Simulation summary

| formula | case | theory | remark | unrelaxed removal energy of neutral SiCl₃ (all atoms fixed) [eV] |
|---|---|---|---|---|
| HCl-modified H:Si(100)-(2×1) (3.4 added HCl/nm², originally one H per dimer atom) | recoil ejection of SiCl3 from the surface, T = 0 K, supercell area 1.18 nm², outward normal recoil of the whole SiCl₃ species, with its Si atom 1.19 Å deeper than the topmost atom and 1 Si–Si bond to the surface | r2SCAN+rVV10 on r2SCAN geometries | the same calculation in r2SCAN missed its lab check on differences between elements' cohesive energies | 3.21 |